At the DFT-r2SCAN level, orthorhombic Sr2IrZn (space group No. 38) shows an Ir 5d orbital occupancy per atom of 8.8, an occupied Ir 5d band center relative to the Fermi level of -1.77 eV, a Zn 3d orbital occupancy per atom of 10 and an occupied Zn 3d band center relative to the Fermi level of -7.31 eV.

According to DFT-r2SCAN, SrCu2S2 (space group Pnma) has a hydrostatic pressure coefficient of the energy gap of 39.0 meV/GPa, a calculated dE_g/d ln V of -3.09 eV, a calculated volume deformation potential of the minimum direct band gap of -3.09 eV and an inverse volume compressibility of 79.2 GPa.

At the r2SCAN+U+rVV10 level, monoclinic BaAgCuCl5 (space group No. 15) shows an average atomic basin volume of silver from Bader analysis of 18.5 Å^3, an average atomic basin volume of barium from Bader analysis of 27.1 Å^3, an average atomic basin volume of copper from Bader analysis of 14.0 Å^3 and an average atomic basin volume of chlorine from Bader analysis of 29.4 Å^3.

According to DFT-r2SCAN, cubic LaUBe26 (space group No. 209) has a heat of formation of -0.13 eV per atom.

At the r2SCAN shifted to the HSE06 gap level, orthorhombic RbLiMo3O10 (space group No. 62) shows a refractive index at 589 nm for light polarized along a of 2.09, a refractive index along the b axis at 589 nm of 2.07 and a refractive index nc at 589 nm of 2.07.

At the r2SCAN with spin–orbit coupling level, triclinic C24H16Au2N8Pt (space group No. 2) shows a spin-orbit-induced spin splitting in the valence band of 0.00 meV, a valence-band spin-splitting coefficient α of 0.00 eV Å, a spin splitting ΔCB of 0.00 meV and a conduction-band spin-splitting coefficient α of 0.00 eV Å.

At the DFT-r2SCAN level, tetragonal SrCo2Ga2B (space group No. 123) shows an average net Bader charge per Sr atom of 1.31 e, an average net Bader charge per Co atom of -0.24 e, an average net Bader charge per Ga atom of -0.18 e and an average net Bader charge per B atom of -0.47 e.

According to DFT-r2SCAN, CaY2Ni4In2 (space group C2/m) has a DOS at EF of 0.61 per eV per atom.